First-principles data

Crystal & Space group & Functional & Remark & Average electron effective mass [m_0] \\
\hline
Li₂TiF₆ (lithium hexafluorotitanate) & P3̄1m & PBEsol & doubtful & 8.95 \\